Calculated properties

crystal, space group, case, functional, result
cinnabar-type HgSe, -, +1.5% biaxial strain in the (10-10) plane, GGA-PBEsol, energy difference ΔE with respect to the unstrained lattice 1.743 meV/atom; mean in-plane stress σ∥ (positive = tensile) 0.730 GPa
Ge2BiIn3Se8, C222, -, DFT-LDA, V/N 25 A^3/atom
TiCo2NiSi2, Pmc21, -, PET-OMat-S (machine-learned potential), isotropic shear modulus μ (Hill approximation) 64.98 GPa; Hill Young's modulus EH 171.0 GPa; isotropic Poisson ratio (VRH) 0.316; polycrystalline P-wave velocity 6.086 km/s; vt (polycrystal) 3.158 km/s; Debye temperature derived from elastic moduli 460.7 K
ordered Sn0.125Si0.375Ge0.5, Cm, +1.5% biaxial strain in the (100) plane, r²SCAN, largest Ge–ligand distance in the first coordination shell 2.603 Å; strain perpendicular to the (100) plane -0.407 %